{"compound": "CsMnP", "space_group": "P4/nmm", "system": "temperature: 300", "method": "Boltzmann equation in r2SCAN+rVV10", "maximum-to-minimum directional phonon thermal conductivity ratio at room temperature from vdW-corrected r²SCAN": 4.2, "mean fractional phonon linewidth ⟨Γ/ω⟩ at room temperature from vdW-corrected r²SCAN [%]": 1.1, "Wigner coherence term as a fraction of the total lattice thermal conductivity at room temperature (r2SCAN, Boltzmann transport) [%]": 1.00}